Calculated properties

At the HSE06-D3//r²SCAN+rVV10 level, HfCl4/Si(111):F, with each top-layer Si bonded to a single F (coverage 0.87 per nm², reacted: split into HfFCl3 (with F from the surface, on F) and Cl (on Si), 1 Hf-Cl bond opened) (remark: not checked against measurements; an idealized termination; other products may be lower) shows an energy change on reactive adsorption of the gas-phase molecule (negative if exothermic) of -0.55 eV.
According to RPBE-D3//r²SCAN+rVV10, AlMe3 adsorbed on chlorinated α-Al2O3(0001), with 5.1 terminal Cl and 5.1 bridging OH per nm² (coverage 0.73 per nm², reacted: split into AlC2H6Cl (with Cl from the surface, on Cl) and CH3 (on Al), 1 Al-C bond opened) (remark: not checked against measurements; counts from the monomer, though the vapour can be largely dimers; other products may be lower) has an energy change on reactive adsorption of the gas-phase molecule (negative if exothermic) of -0.70 eV.
At the ωB97M-V//r²SCAN+rVV10 level, hexafluoroacetylacetone (enol) adsorbed on fluorinated wurtzite ZnO(10-10), with 11.9 F per nm² (coverage 0.75 per nm², reacted: split into C5HO2F6 (on Zn) and H (on O), 1 O-H bond opened) (remark: not checked against measurements; the surface is metastable, as it has a lower form; other products may be lower) shows an energy change on reactive adsorption of the gas-phase molecule (negative if exothermic) of -1.35 eV.
According to r²SCAN+rVV10, SiH(NMe2)3 adsorbed on bare β-Ga2O3(010) (coverage 0.73 per nm², reacted: split into SiC4H12N2 (on Ga and O), H (on Ga) and C2H6N (on Ga), 1 Si-H and 1 Si-N bonds opened) (remark: not checked against measurements; the surface is metastable, as it has a lower form; other products may be lower) has an energy change on reactive adsorption of the gas-phase molecule (negative if exothermic) of -3.91 eV.